Simulation summary

isolated Ru adatom on two pseudomorphic Pt layers grown on Ru(0001) by r²SCAN+rVV10 (remark: the added element's arrangement is assumed) -> d_min(adatom–Pt) at the saddle point of the lowest-energy hopping path 2.45 Å, transition-state height above the clean surface's topmost atom, for the lowest-barrier hop 1.91 Å, Bader charge at the transition state of the lowest-barrier hop 0.58 e, absolute Hirshfeld spin moment of the adatom at the saddle point of the easiest hop 2.97 Bohr magnetons
Au_1 on Pt(111) by r²SCAN+rVV10 (remark: the program warned about an electronic state) -> d_min(adatom–Pt) at the saddle point of the lowest-energy hopping path 2.60 Å, transition-state height above the clean surface's topmost atom, for the lowest-barrier hop 2.08 Å, Bader charge at the transition state of the lowest-barrier hop 0.03 e, absolute Hirshfeld spin moment of the adatom at the saddle point of the easiest hop 0.00 Bohr magnetons
a single Ir adatom on two layers of pseudomorphic Pt on Ir(111) by r²SCAN+rVV10 (remark: functionals disagree on its spin; the added element's arrangement is assumed) -> adatom–Pt bond length (shortest) at the most stable site 2.50 Å, Δz from the clean surface's topmost atom, at the most stable binding site 1.94 Å, Bader charge q in the most favorable site 0.17 e, absolute Hirshfeld spin moment of the adatom at its most stable site 1.70 Bohr magnetons, E(hcp) − E(fcc) 0.103 eV
a single Mo adatom on Cu(100) with Pt in a quarter of its top layer by r²SCAN+rVV10 (remark: functionals disagree on its spin; the added element's arrangement is assumed) -> adatom–Pt bond length (shortest) at the most stable site 2.56 Å, Δz from the clean surface's topmost atom, at the most stable binding site 1.86 Å, Bader charge q in the most favorable site 0.53 e, absolute Hirshfeld spin moment of the adatom at its most stable site 3.72 Bohr magnetons